First-principles data

zinc- and zirconium-codoped wurtzite Al₀.₇₅Sc₀.₂₅N, with 2.08% and 2.08% of cation sites occupied, respectively, cell and ions relaxed to zero stress, one Al₃₄Sc₁₂ZrZnN₄₈ SQS cell, single ferroelectric domain by PBEsol (remark: not checked against measurements) → e33 2.35 C m⁻², e31 -0.73 C m⁻², e15 -0.30 C m⁻², e31,f -2.09 C m⁻²
gadolinium-doped ZrO₂ in the polar Pca2_1 phase, Gd on 12.5% of cation sites with compensating V_O on 3.12% of O sites, zero external stress, one Zr₂₈Gd₄O₆₂ SQS supercell, one domain, index 1 for the long axis and 3 for the polar axis, pointing along P relative to fluorite by r2SCAN (remark: not checked against measurements; a more distorted form of the stress-free polar phase is lower) → e33 -0.91 C m⁻², e31 -0.57 C m⁻², e32 -1.14 C m⁻², e15 -0.02 C m⁻², e24 0.81 C m⁻²